Computed values

Compound  Space group  Functional  net spin moment [μB per atom]
LuZr3S6  C2/m  PBEsol  0.00
W2IrN  P-6m2  r²SCAN  0.00
Co₂MnNiO₆  R3  r²SCAN+U  0.00
LiBi2  Fm-3m  r²SCAN+rVV10  0.00